Computed values

Calculations on the reaction O-Ti(C5H5)(NMe2)2* + H2O → O-Ti(C5H5)(NMe2)(OH)* + HNMe2 (co-reactant's ligand exchange; following O-H* + TiCp(NMe2)3 → O-Ti(C5H5)(NMe2)2* + HNMe2; the grafted Ti is bonded to one O of the surface) on α-cristobalite SiO$_2$(101) slab with 4.9 single Si–OH groups per square nanometer of surface (periodic cell with a 1.63 nm² cross section) with r²SCAN+rVV10 (remark: this method missed its lab check on barriers; a higher saddle may lie on the way; a lower path may exist) yield an E$_{act}$ (adsorbed reactants → TS) of 0.83 eV, an E$_{TS}$ relative to the separated reactants of 0.03 eV and an E$_a$,rev (from adsorbed products) of 0.58 eV.